Simulation summary

Task: estimate the DFT (PBEsol) result for KNa2YBr3Cl3 [P1, triclinic].
Answer: alloy formation enthalpy from the R3 parent compounds KNa2YCl6 and KNa2YBr6 1.658 meV atom⁻¹